DFT results

DFT (r2SCAN) run on zirconium iron antimonide (Zr5FeSb3) (space group P6_3/mcm) finished: G = 69 GPa, Young's modulus E = 173 GPa
r2SCAN+rVV10 run on copper tin arsenide (CuSn2As3) (space group Cc) finished: G = 33 GPa, Young's modulus E = 84 GPa
DFT (r2SCAN) run on Zr2Se (space group Pnnm) finished: G = 60 GPa, Young's modulus E = 155 GPa
DFT (r2SCAN) run on P1 S2 Se1 Zn1 (space group C2/m) finished: G = 13 GPa, Young's modulus E = 34 GPa
r2SCAN+U run on F48 Ga7 Sb1 Ti8 (space group P-1) finished: G = 30 GPa, Young's modulus E = 67 GPa
r2SCAN+U run on silver copper vanadium oxide (AgCuVO4) (space group Pnma) finished: G = 33 GPa, Young's modulus E = 89 GPa
DFT (r2SCAN) run on Hg3TeS2 (space group Cc) finished: G = 14 GPa, Young's modulus E = 38 GPa
DFT (r2SCAN) run on hafnium manganese silicide (HfMnSi2) (space group Pbam) finished: G = 120 GPa, Young's modulus E = 284 GPa
DFT (r2SCAN) run on Ti4Pb (space group I4/m) finished: G = 53 GPa, Young's modulus E = 136 GPa
DFT (r2SCAN) run on lanthanum rhodium germanide (LaRh4Ge6) (space group I-42m) finished: G = 62 GPa, Young's modulus E = 163 GPa
DFT (r2SCAN) run on magnesium zinc tin oxide (MgZnSnO4) (space group P4_122) finished: G = 75 GPa, Young's modulus E = 194 GPa
r2SCAN+rVV10 run on lanthanum lead antimonide (La4PbSb2) (space group I-42d) finished: G = 28 GPa, Young's modulus E = 70 GPa
DFT (r2SCAN) run on Cd1 Cu2 S1 Se3 Si1 (space group Pmn2_1) finished: G = 27 GPa, Young's modulus E = 71 GPa
DFT (r2SCAN) run on calcium rhodium boride (CaRh3B2) (space group P6/mmm) finished: G = 112 GPa, Young's modulus E = 284 GPa
r2SCAN+rVV10 run on zirconium zinc nitride (Zr4Zn2N) (space group Fd-3m) finished: G = 57 GPa, Young's modulus E = 150 GPa
r2SCAN+rVV10 run on alpha-CoV2O6 (space group C2/m) finished: G = 50 GPa, Young's modulus E = 126 GPa